DFT results

MS2 run on MnBi (space group P63/mmc), (11-20) surface, 6.3 Å film finished: work function φ = 4.17 eV
DFT (PBE) run on L10 AuAg (space group P4/mmm), (110) surface, 12.3 Å film finished: work function φ = 4.59 eV
DFT-LDA run on Bi2O2S (space group I4/mmm), (100) surface plane, 5.7 Å slab finished: work function φ = 4.52 eV
rSCAN run on C49-Si2Ti, (001) surface plane, 7.1 Å slab finished: work function φ = 4.56 eV; vs measured: Si2Ti (Fddd): work function = 3.95 eV
DFT (PBEsol) run on CoPd2Ni (space group Pmmm), (110) surface, 6.4 Å film (remark: doubtful: the cells may differ in a second way, such as a distortion that only some of them made, so their differences needn't come from the stated change) finished: work function φ = 5.16 eV
DFT (r2SCAN) run on hexagonal B2Ti, (11-20) surface plane, 6.0 Å slab finished: work function φ = 4.67 eV; vs measured: B2Ti (P6/mmm): work function = 4.19 eV
DFT (PBE) run on TiHfCN (space group P4/mmm), (110) surface, 4.5 Å film finished: work function φ = 2.74 eV
DFT (PBEsol) run on Co3Pd (space group Imm2), (100) surface, 7.7 Å film finished: work function φ = 4.47 eV
PBE+SOC run on body-centered cubic Au, (111) surface plane, 8.4 Å slab finished: work function φ = 4.80 eV; vs measured: Au (Fm-3m): work function = 5.3 eV (single crystal, (111) face)
DFT (PBEsol) run on NbP (space group I41md), (110) surface plane, 3.5 Å slab finished: work function φ = 4.34 eV
DFT (PBE) run on Co2HfSi2 (space group I4/mmm), (100) surface plane, 7.4 Å slab finished: work function φ = 4.58 eV
r2SCAN+D3(BJ) run on MoS6VW (space group Cm), nanosheet, number of layers: 1 finished: work function φ = 5.90 eV